DFT (PBEsol) gives a chlorine substitutional on selenium (Cl<sub>Se</sub>) in MgSc<sub>2</sub>Se<sub>4</sub> (magnesium scandium selenide) (I4<sub>1</sub>/amd) (1 in 16) (remark: doubtful) a net spin moment of the cell of 0.350 μB and a largest spin moment on one atom of 0.029 μB.
WC gives C14 SrMg<sub>2</sub>(10-10) surface (16.7 Å film) a work function of 2.80 eV.
DFT (PBE) gives In<sub>5</sub>NP<sub>2</sub>As<sub>2</sub> (R3m) a volume of 25.5 Å³ per atom.
DFT (PBE) gives the (11-20) surface of CdZnSSe (P3m1) (8.2 Å film) an electron affinity of 4.08 eV.
DFT (PBE) gives the (1 0 0) surface plane of GeTe (germanium telluride) (Pnma) (6.0 Å film) a mean distance to the nearest neighbour of 2.732 Å, a distance between the film's outermost nuclei of 3.065 Å and a shortest distance between two atoms of 2.732 Å.
TPSS predicts that In<sub>3</sub>PAs<sub>2</sub>(1 1 0) surface (C222<sub>1</sub>) (17.1 Å film) (remark: doubtful: it includes the strain energy of another functional's geometry) has a surface energy of 0.66 J/m².
DFT (PBE) gives ordered Sn<sub>0.25</sub>Ge<sub>0.75</sub> (P-4m2) a density of states within about 0.4 eV of the Fermi level of 0.074 states/eV per atom.
DFT (PBEsol) gives a neutral germanium vacancy defect (v<sub>Ge</sub>) (site 1 of 7) in ordered Sn<sub>0.125</sub>Ge<sub>0.875</sub> (R3m) (32-atom cell, Sn-rich) a formation energy of 1.15 eV.
DFT (PBE) predicts that L11 NiCu(11-20) surface (7.5 Å film) has a work function of 4.42 eV.
DFT (r2SCAN) predicts that a neutral carbon vacancy defect (v<sub>C</sub>) (next to 3 Al and 3 Zn) in zinc aluminum carbide (ZnAl<sub>3</sub>C<sub>3</sub>) (R3m) (28-atom cell) has a density of states within about 0.4 eV of the Fermi level of 0.214 states/eV per atom.
DFT (LDA) predicts that a sheet of HfZrSe2Te2 (Pm) (3 layers) has a density of states within about 0.2 eV of the Fermi level of 0.217 states/eV per atom.
DFT (PBE) gives P substituting for C (next to 3 Si and 1 Ta) in TaSiC2 (P63mc) (1 in 16) a density of states within about 0.4 eV of the Fermi level of 0.349 states/eV per atom.
As measured, Mn3Ge (D0_22, I4/mmm) has a saturation moment per atom of 0.23 μB (298 K, composition Mn3.4Ge). revPBE predicts that manganese germanide (Mn<sub>3</sub>Ge) (Pm-3m) has a net magnetic moment of 1.28 μB per atom.
Measurements on MoO3 (Pnma) find an ionisation energy of 9.5 eV. rVV10 predicts that a sheet of molybdenum trioxide-II (P2<sub>1</sub>/m) (3 layers) has an ionization potential of 8.55 eV.
revPBE predicts that the Fe-Co-Pt-Ni compound FeCoPtNi (R3m) has a theoretical band gap of 0.00 eV.
DFT (PBE) gives a neutral O vacancy in Li2CuO2 (Immm) (25-atom cell, from the pure elements) a formation energy of 2.59 eV.